When ZrCrGe (I4/mmm, #139) (on the lattice of ZrVGe) is calculated with r²SCAN, the computed band gap is 0.00 eV.
We ran HSE06 on high-temperature BaSiO3 (at 3 GPa) and found that its computed band gap is 6.55 eV.
We ran PBEsol0 on SrCaZnP2 (Cmc21, #36) and found that its computed band gap is 2.17 eV.
We ran TASK on Au3BrI2 (Imm2, #44) and found that its computed band gap is 0.83 eV.
When GdSn3 (P4/mmm, #123) (-1.5% uniaxial strain along [110]) is calculated with MS0, the computed band gap is 0.00 eV.
When Hg6Se5Te (P-3m1, #164) (on the lattice of Sn6Se5Te) is calculated with HSE06, the computed band gap is 0.00 eV.
We ran r²SCAN on AlBiO3 (C2/m, #12) and found that its computed band gap is 2.88 eV.
We ran PBEsol on Rb2SBr4 (I4/mmm) and found that its computed band gap is 1.80 eV.
When In6P3AsSb2 (P3m1, #156) (+1% uniaxial strain along [0001]) is calculated with M06-HF, the computed band gap is 4.15 eV.
We ran GLLB-SC on C3Se8 (P-1) and found that its computed band gap is 1.80 eV.
When rhombohedral Sb2Te3 (R-3m, #166) is calculated with rev-vdW-DF2, the computed band gap is 0.00 eV. As measured, it has a band gap of 0.3 eV (tetradymite, 298 K).
When FeIr2Al3 (P4/mmm, #123) is calculated with HSE06, the computed band gap is 0.00 eV.